Calculated properties

| Formula | Space group | Case | Theory | Remark | Result |
|---|---|---|---|---|---|
| clean AlN(10-10) slab | - | C atom (in C4H12N2Sn; bonded to 3 H and N; C-N 1.44 Å; one of 2 alike) of reacted Sn(NMe2)4 (split into C4H12N2Sn (on Al and N), C2H6N (on Al and N) and C2H6N (on Al)), coverage 0.59 per nm² | r²SCAN+rVV10 | other products may be lower | smallest bond length d(C–H) 1.09 angstrom; length of the longest carbon–hydrogen bond 1.11 angstrom; height z (z = 0 at the top heavy atom of the adsorbate-free surface) 3.3 angstrom |
| HfO2(-111) (monoclinic, fluorinated, 18.3 F/nm²) | - | one impact of a neutral 75 eV Ar atom, incident along the normal, aimed at a point 0.1 Å from the highest atom, which is F, on a line that passes 0.08 Å from F 1.8 Å above the top and 0.69 Å from Hf at the top, slab at 0 K | r²SCAN molecular dynamics | one trajectory, not a mean | largest depth attained by Ar along the inward normal from the uppermost host atom (negative above it) -2.11 angstrom; minimum projectile–F separation during the impact 1.14 angstrom; minimum projectile–Hf separation during the impact 2.40 angstrom; peak recoil kinetic energy of any single O atom in the slab 2.71 eV; peak recoil kinetic energy of any single Hf atom in the slab 14.55 eV; peak recoil kinetic energy of any single F atom in the slab 44.80 eV |
| amorphous In-Ga oxide (In:Ga = 1:2) | - | O atom (bonded to 3 Ga; 2.85 Å from the defect) at an O vacancy (charge +2; the missing O was bonded to 3 Ga; nearest metals Ga at 2.2 Å, Ga at 2.6 Å, Ga at 2.6 Å, Ga at 3.1 Å and Ga at 3.2 Å) | HSE06 on r²SCAN geometries | such values missed their lab check; a learned potential made the glass; includes a lasting rearrangement of the glass | ¹⁷O quadrupole coupling constant (C_Q) 5.64 MHz |
| interstitial H in amorphous In-Ti oxide (In:Ti = 5:1) | - | 155-atom sample no. 4, Fermi level at the conduction band minimum, against ½H2 | DD-PBE0 | a learned potential made the glass; not checked against measurements | minimum formation energy among the sites for charge +1 -0.48 eV; defect formation energy at the lowest-energy site (q = -1, only the hydride counted for q = -1) 0.31 eV |
| gaseous Si(NiPr2) | - | name: (diisopropylamido)silicon | CCSD(T)//ωB97X-D3(BJ) | not checked against measurements | vertical ionization potential 6.21 eV; adiabatic ionization energy 5.90 eV |
| amorphous Ga-Zn oxide (Ga:Zn = 2:1) | - | O atom (bonded to 1 Ga and 2 Zn; 3.79 Å from the defect) at an O vacancy (charge +2; the missing O was bonded to 3 Ga; nearest metals Ga at 2.5 Å, Ga at 3.3 Å, Zn at 3.3 Å, Zn at 3.4 Å and Ga at 3.5 Å) | LAK on r²SCAN geometries | such values missed their lab check; a learned potential made the glass; includes a lasting rearrangement of the glass | ¹⁷O quadrupole coupling constant (C_Q) 5.02 MHz |
| bond scission in SiH2Cl2* yielding SiH2Cl* + Cl* on Si-terminated TaSi2(10-12) after adsorption of an additional 11.8 Si atoms nm⁻² | - | 1.53 nm² cell | RPBE//rev-vdW-DF2 | the reactant is unbound in this method, so this means little | activation energy from the adsorbed reactant 0.84 eV |
| the reaction HCOOH* → HCO* + OH* on Mo(321) precovered with 7.2 Cl per nm² | - | 1.11 nm² cell | harmonic transition-state theory on optB88-vdW//rev-vdW-DF2 | the same calculation in rev-vdW-DF2 missed its lab check on clean surfaces' barriers; the layer rearranges into a higher form than its reference, and a lower one may exist | decadic logarithm of the forward rate coefficient in s⁻¹ at 200 °C 8.8; decadic logarithm of the forward rate coefficient in s⁻¹ at 300 °C 9.5; decadic logarithm of the forward rate coefficient in s⁻¹ at 400 °C 10.1 |
| m-ZrO2 | - | (Ga_Zr–F_O) defect complex, in its lowest form at each charge | r2SCAN | one charge would lose its carrier to a band; not checked against measurements | (0/2-) CTL above the VBM 4.25 eV; d(ET − EV)/dp, 0/-2 level 47 meV/GPa; pressure coefficient of the depth of the (0/-2) charge transition level below the conduction band edge -46 meV/GPa |
| a-TiSi2O6 | - | one NH3 molecule, at one cell's lowest site, centred 2.3 Å from the nearest atom of the undisturbed glass, closest contact H to O 1.78 Å | rev-vdW-DF2 on r²SCAN+rVV10 geometries | not checked against measurements; a learned potential made the glass; bonds of the glass change; counted from a lower form of the glass | solution energy E_sol (gas-phase reference, negative = bound) -1.22 eV |
| intermediate of the gas-phase reaction Ti(N(CH3)2)4 + Si(NH2)4 → Ti(N(CH3)2)3(NH2) + Si(NH2)3(N(CH3)2) | - | singlet, with both the old and the new bonds; second reactant: a molecular model of an amino group; surface modeled: silicon nitride | PW6B95-D3(BJ)//ωB97X-D3(BJ) | not checked against measurements | ΔH(298 K) relative to separated reactants -26.5 kJ mol⁻¹ |
| V2N | P-31m | dissolved Si, rich limits set by the pure elements or spontaneous vacancies, ignoring other compounds | RPBE on r²SCAN geometries | the same calculation in r2SCAN missed its lab check | equilibrium activation energy Q for diffusion via V vacancies in the V-rich limit, measured from its lowest-energy site 4.71 eV; equilibrium activation energy for diffusion by the V vacancy mechanism, relative to its most stable site (N-rich limit) 3.20 eV |